Within r²SCAN, the Ca_{Ga}–Si_{Ga} complex in wurtzite GaN in P6_3mc (charge 0) (remark: such values missed their lab check, which had only other elements) is found to have a Ga 2p initial-state CLS (binding-energy scale, perfect-crystal reference) of one atom at a distance of 2.7 Å from the defect centre of 0.11 eV, a Ga 2p initial-state CLS (binding-energy scale, perfect-crystal reference) of one atom at a distance of 4.1 Å from the defect centre of 0.24 eV, an initial-state Ga 2p core-level shift (CLS) in binding energy vs. pristine bulk, mean over 3 atoms 4.2 Å from the defect centre of 0.25 eV and a Ga 2p initial-state CLS (binding-energy scale, perfect-crystal reference) of one atom at a distance of 4.8 Å from the defect centre of 0.17 eV.